DFT results

r2SCAN run on Sr3Si2B6O16 (P-1), neutral Si vacancy, Si-rich finished: change in net magnetisation = 0.0 μ_B